DFT results

Compound  Symmetry  Functional  G [GPa]  Modulus of elasticity [GPa]
Cu3ZnMn2Ge2Se8  P-4  r2SCAN  21  57
W2Ni3Si Laves phase  -  r2SCAN  160  405